HfCp(NMe2)3 adsorbed on hydroxylated monoclinic ZrO2(-111), with 4.5 bridging OH per nm², molecularly adsorbed at 0.75 per nm² by r2SCAN+rVV10 (remark: partly dissociated, with a bond stretched by over 18%; at best metastable, as a reacted form is lower in r2SCAN+rVV10; a bond of the surface opens) => adsorbate-induced shift of the vacuum level 0.21 eV
Si2H6 adsorbed on Ge(100)-(2×1), with one OH and one H on each dimer, and every OH on the same side of the row, coverage 0.78 per nm², intact by r2SCAN+rVV10 (remark: at best metastable, as a reacted form is lower in r2SCAN+rVV10) => adsorbate-induced shift of the vacuum level 0.06 eV